B2GP-PLYP-D3(BJ)//ωB97X-D3(BJ) run on gas-phase dissociative ionization e⁻ + SnH2(NHMe2) → SnH2 + HNMe2⁺ + 2 e⁻ (remark: not checked against measurements) finished: minimum energy thermochemically required for the reaction at 0 K = 9.26 eV
r²SCAN+rVV10 on rescaled r²SCAN geometries run on Pd (Fm-3m), S migration by the interstitial mechanism (remark: not checked against measurements; run without spin, though r2SCAN would give the crystal moments) finished: classical energy barrier to three-dimensional migration (no ZPE) = 1.13 eV, activation energy for three-dimensional migration including r2SCAN zero-point energy = 1.11 eV
r²SCAN ΔSCF run on underdense amorphous InGaZnO4 of density 4.75 g/cm³, O atom (neighbours Ga at 1.83 Å (which has 4 O), Zn at 1.98 Å (4 O), In at 2.18 Å (3 O); 3.72 Å from the defect) at an O vacancy (charge 0; the missing O was bonded to 3 In; nearest metals In at 1.9 Å, In at 2.0 Å, In at 3.0 Å, Zn at 3.3 Å and In at 3.6 Å) (remark: not checked against measurements; a learned potential made the glass) finished: O 1s XPS binding energy shift vs. the mean over O atoms in the defect-free film = -0.51 eV
LAK + defect scattering theory run on nickel monoaluminide (Pm-3m), point defect Sb_Al (remark: not checked against measurements) finished: Δρ0/c in the dilute limit = 1.89 μΩ cm per at.%
LAK on r²SCAN geometries run on Ga2O3 in the amorphous state, O atom (bonded to 3 Ga; 3.57 Å from the defect) at interstitial H (charge -1; as H on metal; nearest metals Ga at 1.5 Å, Ga at 1.9 Å, Ga at 2.9 Å, Ga at 3.2 Å and Ga at 3.3 Å) (remark: such values missed their lab check; a learned potential made the glass; usually not the lowest form at this charge) finished: C_Q(¹⁷O) = 4.65 MHz
r²SCAN+rVV10//rev-vdW-DF2 run on the reaction Ta(NH)Cl3* → TaCl3* + NH* on N-terminated ε-TaN(10-11) (remark: this method puts whole depositions too far uphill) finished: ΔE_rxn (species adsorbed separately) = 0.00 eV
r²SCAN + spin-orbit coupling + Boltzmann transport with a constant mean free path run on LaNiSb (P63/mmc), r2SCAN structure (remark: not checked against measurements) finished: transverse ordinary magnetoresistance Δρ/ρ0 (three-axis mean, B × mean free path = 100 T·nm) = 2.1 %, transverse ordinary magnetoresistance Δρ/ρ0 (three-axis mean, B × mean free path = 1000 T·nm) = 51 %, orbital magnetoresistance with field parallel to current (average of three axes, B times mean free path = 100 T nm) = 0.056 %, orbital magnetoresistance with field parallel to current (average of three axes, B times mean free path = 1000 T nm) = 0.91 %
r²SCAN+rVV10//rev-vdW-DF2 run on CHCHCHC adsorbed on IrAl(110) exposing both Al and Ir atoms (remark: the same calculation in rev-vdW-DF2 missed its lab check) finished: E_f (vs. CH4(g), H2(g)) = 5.30 eV
harmonic transition-state theory on optB88-vdW//rev-vdW-DF2 run on decomposition of adsorbed SiH2N(C(CH3)(NCH3))(CH3) to adsorbed Me-amd and SiH2 on Si-terminated IrSi(011) (lattice parameters b < a < c), Me-amd: N,N'-dimethylacetamidinate (remark: the same calculation in rev-vdW-DF2 missed its lab check on barriers) finished: base-10 logarithm of the forward reaction rate constant in s⁻¹ at 200 °C = 6.2, base-10 logarithm of the forward reaction rate constant in s⁻¹ at 300 °C = 7.3, base-10 logarithm of the forward reaction rate constant in s⁻¹ at 400 °C = 8.1, log10 of the reverse rate constant in s⁻¹ at 300 °C, per site at unit coverages = 6.0
PW6B95-D3(BJ)//ωB97X-D3(BJ) run on the gas-phase oxidative addition Ru(CO)4 + HI → RuHI(CO)4 (remark: the same calculation in ωB97M-V missed its lab check on transition metals' reaction enthalpies) finished: enthalpy of reaction at 298 K = -165.8 kJ/mol
PBEsol on r²SCAN geometries run on iridium oxide (P42/mnm), ruthenium interstitial migration (remark: not checked against measurements) finished: migration energy along [001] = 0.05 eV, Em (3D) = 1.47 eV, dissolution energy of Ru at the rate-limiting saddle point (reference: bulk ruthenium) = 5.05 eV
HSE06 hybrid DFT run on wurtzite zinc oxide (P63mc), point defect F_i, in the lowest form on its migration path (remark: a rival form or path lies close; not checked against measurements) finished: defect relaxation volume in charge state -1 at EF = E_VBM = 6.4 Å³, relaxation volume of the defect with charge -1, electron chemical potential at the CBM = 3.8 Å³
r2SCAN meta-GGA run on amorphous In-Zn oxide (In:Zn = 1:1), In atom (bonded to 5 O; 3.67 Å from the defect) at interstitial H (charge -1; as a hydroxyl; nearest metals In at 2.3 Å, In at 2.7 Å, Zn at 2.8 Å, In at 2.8 Å and Zn at 3.0 Å) (remark: not checked against measurements; a learned potential made the glass; it may ionize in a larger cell; metals trap two of the electrons, and in HSE06 such forms are almost never as stable as charge +1; includes a lasting rearrangement of the glass; without the cell's charged background, about 0.2 eV higher per unit of positive charge; with the core hole its sign may differ) finished: In 1s binding energy shift in the initial-state approximation, relative to the In mean in the pristine film = 0.42 eV, In 1s binding energy shift in the initial-state approximation, relative to the same atom without the defect = -0.07 eV
rev-vdW-DF2 run on overlayer of NO on the Mo/N-terminated (001) surface of β-Mo2N, 1.08 nm² cell (remark: not checked against measurements; the surface itself rearranges) finished: adsorption energy per adsorbate averaged over the adlayer, 13.9 per square nanometre, negative if bound = -2.37 eV, adsorption energy per adsorbate averaged over the adlayer, 14.8 per square nanometre, negative if bound = -2.20 eV, adsorption energy per adsorbate averaged over the adlayer, 16.7 per square nanometre, negative if bound = -1.96 eV
r2SCAN meta-GGA run on 3C-SiC (F-43m) containing 1.8×10²¹ cm⁻³ of substitutional Ga_Si (3.7% of the Si sublattice), periodic array of neutral dopants, at the undoped r2SCAN lattice, no spin-orbit coupling (remark: not checked against measurements) finished: no. of itinerant holes per dopant atom = 1
BEEF-vdW on rev-vdW-DF2 geometries run on bare (0001)-oriented ruthenium surface, ordered monolayer of the carboxylic acid C7H6O2 (R-COOH → RCOO* + ½ H2, R = phenyl), 3.17 molecules per nm², 1 per cell (remark: not checked against measurements) finished: reaction energy per molecule relative to the uncoated surface and gas-phase molecules (negative = favorable) = -1.26 eV, Φ_bare = 5.23 eV